Calculations on aluminum-doped HfO₂ in the polar Pca2_1 phase, Al on 12.5% of cation sites with compensating V_O on 3.12% of O sites ((001) thin film under -2% biaxial strain, one quasirandom Hf₂₈Al₄O₆₂ supercell) with HSE06 on r2SCAN+rVV10 geometries (remark: not checked against measurements; a more distorted form of the stress-free polar phase is lower) yield a calculated band gap (counting any defect levels) of 5.44 eV.
Calculations on Al-doped tetragonal HfO₂ (P42/nmc, 6.25% cation substitution, 1.56% of O sites vacant for charge compensation) with dopants sequentially filling adjacent cation planes perpendicular to the b axis of the polar phase (Hf₃₀Al₂O₆₃ supercell, cell shape and volume relaxed to zero stress) with HSE06 on r2SCAN+rVV10 geometries (remark: not checked against measurements) yield a calculated band gap (counting any defect levels) of 6.07 eV.